Computed values

At the PBEsol level, a sheet of NbS2 (space group P63mc) (1 layer) shows a work function of 5.33 eV.
According to PBE, a sheet of Fe4S2TeSe (remark: doubtful: the cell and its end members may not have kept one structure) has an energy of mixing from Fe2SSe and Fe2STe as such sheets of -0.95 meV/atom.
At the rVV10 level, an atomically thin sheet of α-tin(II) oxide (space group #129) (layer number N = 1) shows an electron affinity of 2.64 eV. Experimentally, SnO (P4/nmm) has an electron affinity of 3.8 eV (printed film about 4 nm thick, UPS).
According to PBE, orthorhombic Ge2O8SiW (space group #71) has a lattice constant a of 5.967 Å, a lattice constant b of 6.278 Å and a lattice constant c of 6.367 Å.
At the PBEsol level, a neutral sulfur vacancy (site 2 of 3) in a sheet of S8SiSn3 (24-atom supercell, referenced to the pure elements) shows a formation energy of 1.49 eV.
According to PW91, the (001) surface of rock-salt TiN (space group Fm-3m) (12.6 Å film) (remark: doubtful: it includes the strain energy of another functional's geometry) has a surface energy of 1.14 J/m2.
At the LDA level, tetragonal HfSiO4 (hafnium(IV) silicate) (space group #141) shows a calculated smallest direct gap of 5.329 eV.
According to PBE, zinc incorporated on the lithium sublattice (site 1 of 2) in rhombohedral Li2NbO6Ta (space group #146) (1 out of 8) has a lattice constant a of 5.207 Å, a lattice constant c of 13.97 Å, a mean distance from the doped site to its 6 nearest neighbours of 2.196 Å and a change in volume per atom of 0.814 %.